Simulation summary

Within LC-ωPBE, a •Si≡O_3 centre near the Si(001)/SiO2 interface (model 2) (2.6 Å into the amorphous SiO2 from interface 1, total charge 0, reaction: Si• + H2 → Si-H + H) (remark: one path at one site in one model; the products have a lower arrangement; the same calculation in HSE06 missed its lab check) is found to have a final-state energy relative to the isolated neutral dangling bond and gas-phase H2 of 0.38 eV.
a Si dangling bond (backed by three Si) near the interface of HfO2/SiO2 on Si(001) (model 2) (0.6 Å into the Si from interface 1, the upper (001) face of Si against SiO2, total charge 0, reaction: Si• + H2 → Si-H + H) was studied in RPBE (remark: one path at one site in one model; the end is hardly a minimum; the products have a lower arrangement; the same calculation in HSE06 missed its lab check), where its final-state energy relative to the isolated neutral dangling bond and gas-phase H2 equals 1.35 eV.
Within RPBE, a Si dangling bond with three Si back-bonds in the near-interface region of Si(001) covered by Si2N2O (1.0 Å into the Si from interface 2, total charge 0, reaction: Si• + H2 → Si-H + H) (remark: one path at one site in one model; the released atom ends up bonded, not free; an end point may not be fully relaxed; the path dips below its end; the same calculation in HSE06 missed its lab check) is found to have a final-state energy relative to the isolated neutral dangling bond and gas-phase H2 of 0.83 eV.
A Si dangling bond (backed by three Si, a centre of the Pb family) near the interface of SiO2 on Si0.75Ge0.25(110) strained to Si (0.9 Å into the Si0.75Ge0.25 from interface 1, total charge 0, reaction: Si• + H2 → Si-H + H) was studied in r2SCAN (remark: one path at one site in one model; the released atom ends up bonded, not free; the products have a lower arrangement; the same calculation in HSE06 missed its lab check), where its final-state energy relative to the isolated neutral dangling bond and gas-phase H2 equals 0.40 eV.
Within LC-ωPBE, a Ga dangling bond (backed by three N) near the interface of SiO2 on the polar faces of GaN (0.7 Å into the GaN from interface 1, the Ga face, (0001), of GaN against SiO2, total charge 0, reaction: Ga• + H2 → Ga-H + H) (remark: one path at one site in one model; the released atom ends up bonded, not free; not checked against measurements) is found to have a final-state energy relative to the isolated neutral dangling bond and gas-phase H2 of 0.45 eV and a reaction energy referenced to isolated reactants, with the products fully separated of 1.00 eV.